* Bi, (11-20) film, with a thickness of about 9 Å: GGA-PBEsol E<sub>vac</sub> − E<sub>F</sub> 4.02 eV
* NaMnP (P4/nmm), (100)-oriented surface, film thickness 11.1 Å: GGA-PBEsol E<sub>vac</sub> − E<sub>F</sub> 3.20 eV